Ag4InMg5 in P4/mmm by SCAN+rVV10 -> enthalpy of formation -0.3 eV per atom
Cu3NbTe4 in I-42m by hybrid DFT (HSE06) -> enthalpy of formation -0.2 eV per atom
AgHg3Nb6 in Amm2 by r2SCAN-L (remark: doubtful: it includes the strain energy of another functional's geometry) -> enthalpy of formation 0.2 eV per atom
BrCsI in Cm, Cm order with 25% unlike pairs by hybrid DFT (HSE06) -> enthalpy of formation -1.3 eV per atom
rhombohedral Ba2BiO6Ta by DFT (PBEsol) -> enthalpy of formation -2.7 eV per atom
BeCd3SeTe3 in Amm2 by DFT (PBEsol) -> enthalpy of formation -0.4 eV per atom
Cu2V in Immm by RPA@PBEsol (remark: doubtful: it includes the strain energy of another functional's geometry) -> enthalpy of formation 0.1 eV per atom
Zr2SiGeO8 in Pmma by DFT (r2SCAN) -> enthalpy of formation -2.9 eV per atom
Cu3Mg2Ni in R-3m by PET-OMat-S (machine-learned potential) -> enthalpy of formation -0.2 eV per atom
Cs3FH2 in Immm by DFT (r2SCAN) -> enthalpy of formation -1.1 eV per atom
Ag3Cd in P6_3/mmc by DFT (r2SCAN) -> enthalpy of formation 0.0 eV per atom
Hf2Mn in I4/mmm by hybrid DFT (HSE06) -> enthalpy of formation 0.4 eV per atom
Al6AsN4P in P3m1 by optB88-vdW -> enthalpy of formation -1.1 eV per atom
CuRuSi2 in P4/mmm by DFT (r2SCAN) -> enthalpy of formation -0.1 eV per atom
Ti3Ir2NiPb2Si in Amm2 by DFT (r2SCAN) -> enthalpy of formation -0.4 eV per atom
ordered CdSe0.5Te0.5 in Pmmn by WC (remark: doubtful: it includes the strain energy of another functional's geometry) -> enthalpy of formation -0.3 eV per atom
CInNNb in P-6m2 by DFT (PBEsol) -> enthalpy of formation 0.1 eV per atom
Cd3PbS3Se in P4/mmm by LAK -> enthalpy of formation -0.7 eV per atom
AgHfRhSn in F-43m by MACE-MPA-0 (machine-learned potential) -> enthalpy of formation -0.4 eV per atom
InPRb in C2/m by PET-MAD-S 1.6 (machine-learned potential) -> enthalpy of formation -0.5 eV per atom
CMgNi2Ru in P4/mmm by RPA@r2SCAN -> enthalpy of formation -0.1 eV per atom
NbSn in R-3m by DFT (r2SCAN) -> enthalpy of formation 0.1 eV per atom
C4Ru3Ti3 in P3m1 by hybrid DFT (HSE06) -> enthalpy of formation -0.1 eV per atom
K2SCl4I2 in I4/mmm by vdW-DF3-opt2 -> enthalpy of formation -1.1 eV per atom